Relaxed structures from a DFT study of these cases:
- an O vacancy with added H near the interface of HfO2/SiO2 on Si(001) (model 2)
- an O vacancy near the interface of HfO2/SiO2 on Si(001) (model 2)

They can include metastable forms and reference structures, such as a clean host or a free molecule. Learned potentials proposed many of the starting structures, and made any amorphous part.

A periodic cell (H5Hf33O129Si122, charge -1), relaxed in HSE06:
289
Lattice="10.8885 0 0 0 10.8885 0 -0.2638 -0.329 39.0348" pbc="T T T"
O 8.026 7.949 0.203
O 2.808 8.042 0.281
O 2.747 2.551 0.364
Si 1.715 6.876 0.631
Si 9.089 9.144 0.57
Si 1.652 1.405 0.747
Si 7.425 1.603 0.674
Si 6.903 6.853 0.676
Si 9.044 3.407 0.753
Si 3.816 3.691 0.826
Si 3.915 9.161 0.758
Si 10.846 8.004 1.761
Si 5.539 2.503 1.878
Si 8.096 5.215 1.918
Si 10.852 2.506 1.976
Si 2.748 10.706 2.05
Si 2.691 5.29 2.092
Si 5.445 8.004 2.088
Si 8.175 10.729 2.056
Si 9.538 6.608 3.213
Si 4.175 1.175 3.327
Si 6.778 3.892 3.34
Si 1.302 9.316 3.28
Si 9.607 1.115 3.402
Si 1.286 3.914 3.361
Si 4.108 6.602 3.418
Si 6.785 9.398 3.405
Si 2.75 2.551 4.646
Si 8.2 7.976 4.641
Si 8.189 2.525 4.669
Si 5.453 5.227 4.745
Si 10.845 5.287 4.691
Si 2.696 7.986 4.674
Si 0.044 10.653 4.745
Si 5.445 10.72 4.766
Si 1.422 1.168 6.032
Si 9.522 3.895 6.049
Si 1.36 6.618 6.041
Si 6.842 6.617 6.032
Si 6.843 1.183 6.068
Si 4.08 3.882 6.079
Si 4.067 9.333 6.06
Si 9.541 9.308 6.068
Si 0.039 2.531 7.377
Si 5.477 2.531 7.414
Si 2.721 5.266 7.413
Si 8.177 5.258 7.407
Si 0.027 7.966 7.418
Si 5.455 7.96 7.392
Si 2.753 10.713 7.421
Si 8.192 10.696 7.419
Si 4.12 1.179 8.773
Si 9.578 1.175 8.762
Si 1.376 3.893 8.768
Si 6.831 3.895 8.77
Si 4.095 6.611 8.785
Si 9.55 6.604 8.759
Si 1.399 9.34 8.758
Si 6.818 9.321 8.755
Si 2.77 2.558 10.121
Si 8.234 2.564 10.123
Si 0.004 5.245 10.122
Si 5.454 5.221 10.125
Si 2.754 8.009 10.149
Si 8.2 7.962 10.105
Si 0.043 10.68 10.11
Si 5.466 10.688 10.107
Si 6.884 1.141 11.403
Si 1.424 1.163 11.435
Si 6.839 6.574 11.433
Si 4.124 3.877 11.546
Si 1.354 6.619 11.457
Si 9.573 9.316 11.466
Si 4.146 9.351 11.526
Si 9.583 3.912 11.554
Si 5.55 2.435 12.818
Si 0.126 2.513 12.83
Si 2.74 5.334 12.828
Si 5.61 8.009 12.794
Si 8.184 10.66 12.771
Si 8.146 5.272 12.886
Si -0.027 7.924 12.866
Si 2.772 10.764 12.855
Si 9.547 1.169 14.087
Si 4.162 6.738 14.116
Si 1.355 9.372 14.117
Si 6.799 3.836 14.22
Si 1.437 3.928 14.221
Si 6.675 9.564 14.159
Si 4.133 1.239 14.273
Si 9.378 6.702 14.33
Si 5.037 4.932 15.309
Si 3.405 3.201 15.425
Si 10.544 4.939 15.37
Si 2.925 8.268 15.433
Si 10.683 10.531 15.421
Si 8.4 2.64 15.508
Si 8.252 8.524 15.555
O 9.487 3.801 15.872
O 9.538 9.472 15.954
Si 4.628 -0.05 16.202
O 3.772 9.428 16.241
O 2.165 7.344 16.543
H 0.421 0.251 16.63
H 6.028 10.555 16.556
H 5.383 5.247 16.726
O 0.338 5.374 16.77
O 8.002 1.917 16.926
O 3.636 2.877 17.056
O 7.573 8.329 17.09
Si 1.173 6.516 17.467
Si 4.338 1.64 17.859
O 0.083 7.553 18.081
Si 7.485 1.423 18.376
O 5.9 1.851 18.447
Si 7.535 9.072 18.517
O 7.615 10.677 18.488
O 2.038 5.692 18.568
O 3.815 7.509 19.069
O 3.4 1.606 19.24
O 8.778 8.459 19.435
O 6.256 8.568 19.428
O 4.133 10.07 19.402
Si 10.352 7.935 19.498
O 8.453 2.04 19.552
Si 3.006 6.252 19.706
Si 4.691 8.62 19.843
O 4.096 5.212 20.242
Si 3.546 0.404 20.265
O 0.478 8.851 20.293
O 10.018 6.582 20.373
O 10.359 3.736 20.61
O 6.677 5.863 20.665
Si 9.52 2.337 20.768
O 10.608 1.084 20.894
O 1.985 6.659 20.919
O 2.154 -0.109 20.979
Si 5.36 5.149 21.239
Hf 8.197 6.898 21.364
O 4.2 8.451 21.4
O 4.488 0.74 21.519
O 5.546 3.607 21.649
Hf 1.892 8.562 21.703
Hf 0.082 5.268 21.765
O 6.915 10.547 21.791
Si 0.888 0.562 21.872
O 8.734 2.334 22.2
O 9.025 8.753 22.24
O 9.077 5.673 22.526
O 6.739 7.989 22.54
Si 5.592 0.266 22.551
Si 7.592 9.381 22.701
O 0.594 10.064 22.706
O 1.459 1.694 22.83
O 5.021 5.772 22.766
O 0.513 7.401 22.959
O 1.926 5.029 23.078
O 10.677 3.907 23.201
O 5.958 1.525 23.516
O 2.867 8.198 23.497
Hf 5.321 3.608 23.584
Hf 4.868 7.747 23.579
O 5.278 10.004 23.682
Hf 8.997 3.192 23.948
Hf 10.313 8.837 23.994
Hf 1.487 3.241 24.097
O 7.933 9.96 24.176
O 3.589 2.881 24.279
O 7.139 3.955 24.272
Hf 1.908 6.562 24.419
O 8.921 7.679 24.953
O 3.761 6.549 25.146
O 10.651 2.354 25.183
O 6.086 7.522 25.238
Hf 6.563 0.376 25.267
O 8.168 1.808 25.318
O 0.662 5.209 25.391
O -0.033 10.207 25.427
O 0.616 7.804 25.597
O 5.157 4.378 25.829
O 9.045 4.451 25.901
O 1.935 3.23 26.119
Hf 9.944 6.305 26.105
O 5.744 1.954 26.202
Hf 9.735 0.786 26.314
Hf 3.845 2.756 26.383
Hf 7.095 3.588 26.397
Hf 7.501 8.537 26.363
O 5.605 10.028 26.458
O 8.129 10.466 26.592
Hf 5.119 6.309 26.727
Hf 0.154 3.671 27.022
Hf 1.13 9.375 27.123
O 3.032 8.805 27.216
O 3.286 0.993 27.275
O 8.956 7.543 27.445
O 6.768 5.215 27.522
O 9.697 2.28 27.693
O 6.284 7.757 27.788
O 0.038 0.024 27.883
O 10.637 5.508 27.859
Hf 4.418 10.144 28.148
O 3.798 6.224 28.236
O 7.222 2.798 28.305
O 3.813 3.531 28.288
O 0.713 7.974 28.465
O 1.057 2.728 28.551
O 6.412 10.131 29.071
Hf 2.866 1.925 29.165
O 2.308 10.004 29.233
Hf 9.891 7.095 29.279
Hf 2.682 7.735 29.274
O 4.568 0.86 29.439
Hf 10.495 1.352 29.456
Hf 7.132 4.492 29.513
Hf 6.576 1.268 29.566
O 4.445 8.598 29.612
O 8.589 0.751 29.658
O 8.832 5.436 29.759
Hf 6.399 8.145 29.813
Hf 4.107 4.807 29.987
O 5.906 6.043 29.975
O 8.536 8.431 30.041
O 5.614 3.21 30.241
O 1.5 1.242 30.491
O 2.698 6.056 30.522
O 2.87 3.299 30.798
O 10.486 10.483 30.817
O -0.186 6.406 30.988
O 10.472 2.818 31.05
O 1.768 8.219 31.102
Hf 1.623 10.188 31.203
Hf 8.504 10.303 31.254
O 7.817 3.785 31.353
O 6.965 1.099 31.503
Hf 9.675 4.689 31.567
O 6.779 9.139 31.662
Hf 1.37 2.718 32.022
O 4.941 4.764 32.126
O 3.368 10.351 32.086
Hf 6.104 2.882 32.301
Hf 1.524 6.511 32.254
O 0.775 4.566 32.478
O 5.317 7.45 32.669
O 4.629 1.637 32.836
O 1.147 0.749 32.924
Si 6.175 8.744 33.129
Si 4.719 6.009 33.175
O 8.839 10.332 33.227
Si 4.19 0.155 33.272
O 9.009 5.335 33.289
O 3.148 6.201 33.367
O 0.567 7.566 33.612
O 5.347 9.996 33.727
O 6.534 3.306 34.168
O 7.389 8.433 34.166
Si 1.693 0.934 34.44
O 1.601 2.625 34.395
O 5.6 5.742 34.491
O 3.18 0.363 34.564
Si 8.546 9.524 34.602
Si 9.245 5.12 34.859
O 10.206 3.804 35.029
Si 0.031 7.62 35.115
Si 6.388 4.521 35.198
O 9.912 8.888 35.216
O 10.016 6.349 35.535
O 0.792 0.395 35.65
Si 0.817 3.562 35.553
O 7.872 4.941 35.675
O 1.641 4.899 35.79
O 7.925 10.381 35.845
O 1.326 7.522 36.124
O 5.493 4.242 36.508
Si 1.952 6.162 36.775
O 0.761 2.651 36.881
O 3.572 6.168 36.948
Si 0.277 1.108 37.023
O 9.569 1.044 37.115
Si 8.392 -0.053 37.322
Si 4.72 5.182 37.567
O 7.177 0.65 38.151
O 1.19 5.879 38.187
O 9.04 9.608 38.181
O 0.922 0.445 38.335
H 9.15 3.455 38.398
O 5.814 6.051 38.38
O 3.992 4.117 38.507
H 4.274 9.417 38.576
